Calculated properties

Q: What does r2SCAN give for InTiZr3 [Cmcm, #63] (remark: metallic, and in good metals electrons carry most of the heat)?
A: The bulk-to-shear modulus ratio is 2.40, the compressional wave velocity is 4.81 km/s, the transverse sound velocity is 2.49 km/s, the average sound speed v_avg is 2.79 km/s, the θD is 298 K and the amorphous limit of the lattice thermal conductivity is 0.70 W/(m·K).

Task: estimate the r2SCAN result for SrIrZnGa2 [P4/mmm] (remark: metallic, and in good metals electrons carry most of the heat).
Answer: bulk-to-shear modulus ratio 2.71, compressional wave velocity 4.18 km/s, transverse sound velocity 2.08 km/s, average sound speed v_avg 2.33 km/s, θD 247 K and amorphous limit of the lattice thermal conductivity 0.59 W/(m·K)